Crystal & Space group & Method & e-ph coupling constant & Electron mean free path at 300 K [nm] \\
\hline
TiMo5 & C2/m & GGA-PBEsol & 0.272 & 13.96 \\
Ta3Al5 & No. 65 & r²SCAN & 0.391 & 8.486 \\
TaWMoP3 & No. 8 & r²SCAN & 0.355 & 6.755 \\